Computed values

HISS run on monoclinic HfO2 (space group P21/c), interstitial Ti, net spin 1 μB at charge +3 and 0 μB at charge +2 (remark: the spin is unsure; a lower electronic state was found; such barriers missed their lab check, and real ones can be far lower) finished: classical capture barrier from the configuration-coordinate curves (electron capture at charge +3) = 0.79 eV, Marcus capture barrier (electron capture at charge +3) = 0.70 eV